DFT results

formula; space group; system; theory; result
Ca5Au2; #15; -; v2-sregTM; density of electronic states g(E) within roughly 0.4 eV on either side of the Fermi level 0.821 states/eV per atom
RuIrNi4Si6; Pmm2; -; DFT-HSE06; density of electronic states g(E) within roughly 0.4 eV on either side of the Fermi level 0.181 states/eV per atom
Zr3NbSb2As2; #187; -; DFT-HSE06; density of electronic states g(E) within roughly 0.4 eV on either side of the Fermi level 0.339 states/eV per atom
NbMoSe4; R3m; at 8 GPa; optB86b-vdW; density of electronic states g(E) within roughly 0.4 eV on either side of the Fermi level 0.369 states/eV per atom
BaCaCuZn4Ge3; #115; -; r2SCAN+SOC; density of electronic states g(E) within roughly 0.4 eV on either side of the Fermi level 0.308 states/eV per atom
TaMoN2; #25; ordering with Pmm2 symmetry, 50% of pairs unlike; DFT-r2SCAN; "density of electronic states g(E) within roughly 0.4 eV on either side of the Fermi level 0.381 states/eV per atom; total energy with respect to the Pmm2 configuration with 17% unlike-atom pairs -12.52 meV/atom"
ordered VPdGe0.5Si0.5; #26; -; AM05; "density of electronic states g(E) within roughly 0.4 eV on either side of the Fermi level 0.898 states/eV per atom; electron spin polarization in an energy window around E_F 31.62 %; largest single-site spin moment (m_max) 0.862 μB"
ordered CrTa0.5Nb0.5C2; #166; ordering with R-3m symmetry, 20% of pairs unlike; DFT-r2SCAN; "density of electronic states g(E) within roughly 0.4 eV on either side of the Fermi level 0.368 states/eV per atom; electron spin polarization in an energy window around E_F 33.08 %; largest single-site spin moment (m_max) 2.190 μB; total energy with respect to the R-3m configuration with 40% unlike-atom pairs 30.51 meV/atom"